Calculations on layer-ordered wurtzite ZnO with Mg on 25% of cation sites, all in every second (0001) cation layer (fully relaxed Zn36Mg12O48 supercell) with HSE06 (remark: this method missed its lab check) yield a theoretical band gap (counting any defect levels) of 3.04 eV.